Computed values

When C11b niobium disilicide is calculated with DFT-PBEsol (remark: doubtful: it includes the strain energy of another functional's geometry), the formation energy is -0.56 eV per atom. Experimentally, NbSi2 (P6222) has a formation enthalpy of -32.1 kcal/mol (298 K).

We ran DFT-PBE on Li₂TaNbO₆ (C2/m) (remark: doubtful: it includes the strain energy of another functional's geometry) and found that its formation energy is -2.61 eV per atom.

When NbOSe (Cmmm) is calculated with DFT (LDA) (remark: doubtful: it includes the strain energy of another functional's geometry), the formation energy is -1.72 eV per atom.

When GeTi₂O₆ (C222) is calculated with DFT-PBE, the formation energy is -2.56 eV per atom.

When MnFe₂CoNi₈ (P4/mmm) is calculated with DFT-PBE, the formation energy is -0.08 eV per atom.

We ran DFT-r2SCAN on Ge6Sn2Se7Te (Pm) (remark: doubtful: it includes the strain energy of another functional's geometry) and found that its formation energy is -0.19 eV per atom.

When a free-standing 2D crystal of VSeTe is calculated with DFT-PBEsol, the formation energy is -0.52 eV per atom.

We ran WC on Al₂InGaS₆ (R3) (remark: doubtful: it includes the strain energy of another functional's geometry) and found that its formation energy is -0.83 eV per atom.

We ran DFT-PBE on RuCo₂ (Fm3̄m) and found that its formation energy is 0.75 eV per atom.

We ran DFT (LDA) on a free-standing 2D crystal of MoSeTe (remark: doubtful: it includes the strain energy of another functional's geometry) and found that its formation energy is -0.33 eV per atom.

We ran LAK on Ta₂VN₃ (P6̄) (remark: doubtful: it includes the strain energy of another functional's geometry) and found that its formation energy is -1.18 eV per atom.

We ran MACE-MPA-0 (machine-learned potential) on YLaAl₂O₆ (P3̄m1) and found that its formation energy is -3.29 eV per atom.

When K₄Mn₂Pt₇ (C2/m) is calculated with DFT-PBE, the formation energy is -0.01 eV per atom.

We ran MACE-MPA-0 (machine-learned potential) on MgGa₂P₂ (R3̄m) and found that its formation energy is -0.39 eV per atom.

We ran DFT-PBE on MgHf₂O₅ (Cmcm) and found that its formation energy is -3.32 eV per atom.

When LiTaS₃ (R3c) is calculated with DFT-PBE, the formation energy is -0.98 eV per atom.